At the the study of doping limits (r²SCAN, against HSE06's band edges) level, Li2SrPbO4 [I-42m, No. 121] shows an n-type Fermi-level limit below E_C of -0.37 eV and a p-type dopability limit above the valence band edge of 1.26 eV. At the the study of a defect (r²SCAN+rVV10, against HSE06's band edges, with one trapped carrier's self-interaction removed) level, a Be atom occupying a Sc lattice site in Ba3ScBi3 [Cmce, No. 64] shows a defect formation energy E_f (E_F at midgap, most favorable chemical potentials) of 1.04 eV. At the an optimally tuned hybrid (PBE-based, with a spin-orbit correction) level, SiTeS [P2_1/c, No. 14] shows a calculated difference between the minimum direct gap and the fundamental gap with the optimally tuned hybrid functional of 0.09 eV. According to DFT (r2SCAN), Ti3Re2Pt [P4/mmm] has a crystal density of 12.97 g cm⁻³, a ΔE vs. competing phases of -8 meV per atom, an atomisation energy per atom of 6.45 eV/atom and an electronic density of states at the Fermi level N(E_F) of 0.38 per eV per atom. According to DFT (r2SCAN), tin sesquioxide [R-3, No. 148] has a high-frequency dielectric constant ε_∞ (r2SCAN) of 4.37. According to DFT (r2SCAN), Fe4Ni3 [P-1, No. 2] has an average volume per atom of 11.3 Å³/atom. At the r²SCAN+rVV10 level, Tl2LaAg2Te4 [C2/m, No. 12] shows an area-weighted mean surface energy from the Wulff construction of 0.40 J/m^2, a percentage of total facet area from the dominant form in the equilibrium morphology of 28 %, an ECS flatness of 1.488, an elongation of the crystal's equilibrium form of 1.13, a Wulff shape sphericity Ψ of 0.89 and a formation energy ΔE_f for a 5 nm crystallite of -0.568 eV/atom. At the hybrid DFT (HSE06) level, K2Nb3Br9 [C2/m] shows a calculated smallest valence-to-conduction band separation at the same k-point of 1.47 eV. According to DFT (r2SCAN), Ni27GeSi26 [Pm-3m, No. 221] has an enthalpy of formation of -0.23 eV/atom. At the DFT (r2SCAN) level, Pd4B [C2/c, No. 15] shows a crystal density of 10.64 g cm⁻³, a ΔE vs. competing phases of -4 meV per atom, an atomisation energy per atom of 4.75 eV/atom and an electronic density of states at the Fermi level N(E_F) of 0.28 per eV per atom. According to DFT (PBEsol), Zr4Ta2C5 [C2/m, No. 12] has a calculated bandgap energy of 0.00 eV. According to r²SCAN+rVV10, Mg3Hg2Se5 [C2] has a crystal density of 5.32 g cm⁻³, a ΔE vs. competing phases of 34 meV per atom and an atomisation energy per atom of 3.00 eV/atom. According to DFT (r2SCAN), a (100)-oriented surface of Pd2In [Pnma, No. 62] has an electron work function of 4.30 eV. According to DD-r²SCANH with spin-orbit coupling, CuMg2InSe4 [I-42m, No. 121] has a DD-r²SCANH direct–fundamental gap difference E_g,dir − E_g of 0.00 eV. According to r²SCAN+rVV10, spinel zinc gallate (spin-restricted) has an enthalpy of formation of -2.07 eV/atom. According to r²SCAN+rVV10, a (100)-oriented surface of Cu2CdSnTe2S2 [C2, No. 5] has a surface energy γ of 0.41 J/m^2. According to DFT (r2SCAN), Ruddlesden–Popper Sr3Zr2O7 [Cmc2_1, No. 36] has a crystal density of 5.21 g cm⁻³, a ΔE vs. competing phases of 7 meV per atom and an atomisation energy per atom of 6.54 eV/atom. At the DFT (r2SCAN) level, Na2Zn2Se3 [C2/c] shows a net spin moment of 0.00 μ_B/atom. At the DFT (r2SCAN) level, Y2Ni5Cu5 [Pmmm, No. 47] shows a crystal density of 7.93 g cm⁻³, a ΔE vs. competing phases of 0 meV per atom, an atomisation energy per atom of 4.49 eV/atom and an electronic density of states at the Fermi level N(E_F) of 0.56 per eV per atom. At the DFT (r2SCAN) level, IrCu2 [C2/m, No. 12] shows an enthalpy of formation of 0.05 eV/atom. At the r²SCAN+rVV10 level, Ca3Te2Se [P-3m1, No. 164] shows an enthalpy of formation of -2.04 eV/atom. At the DFT (r2SCAN) level, a neutral vacant O site in Sr3Cu2Sc2O5S2 [I4/mmm, No. 139] shows a total magnetic moment change ΔM upon vacancy formation of 0.00 μB. At the DFT (r2SCAN) level, LiCu3 [I4/mmm, No. 139] shows a B_0 of 107 GPa. At the r²SCAN+U level, CaV3O8 [C2/m, No. 12] (remark: the magnetic order is undecided) shows a largest atomic magnetic moment of 0.78 μB, a spontaneous magnetization of 0.07 T and a min(E_non-FM) − E_FM of 0.0 meV per magnetic atom. At the DFT (r2SCAN) level, CoAl4 [Imma, No. 74] shows a modulus of elasticity in shear of 62 GPa and a Young's modulus E of 156 GPa. At the DFT (r2SCAN) level, ScCu4Ag [F-43m, No. 216] shows a crystal density of 8.13 g cm⁻³, a ΔE vs. competing phases of -44 meV per atom, an atomisation energy per atom of 3.95 eV/atom and an electronic density of states at the Fermi level N(E_F) of 0.59 per eV per atom. According to DFT (r2SCAN), Nb6IrAu [Pm-3, No. 200] has a mean E_vac for a set of vacancies of 2.83 eV. At the DFT (r2SCAN) level, Mn2Au5 [C2/m, No. 12] shows a modulus of elasticity in shear of 39 GPa and a Young's modulus E of 107 GPa. At the DFT (r2SCAN) level, B2 ScMg shows an average volume per atom of 23.2 Å³/atom. According to DFT (r2SCAN), the (10-10) surface of SrZnOSe [P63mc] has a H2 adsorption energy ΔE_ads in the molecular state from r2SCAN of -0.07 eV. According to hybrid DFT (HSE06), lanthanum copper oxyselenide [P4/nmm, No. 129] (carriers: holes) has a HSE06 hole effective mass along the lightest direction of 0.60 m₀, a largest principal hole effective mass (HSE06) of 2.74 m₀, an assured m*_DOS,h (HSE06) of 0.84 m₀, a N_v*K* for holes (HSE06) of 1.0, an assured N_v*K* for holes (HSE06) of 1.0 and a smallest HSE06 direct gap between the top two valence bands near the band edge of 0.14 eV. According to DFT (r2SCAN), the (331) surface of W7Mo24Cr [Fm-3m] (no spin) has a surface energy γ of 3.33 J/m^2.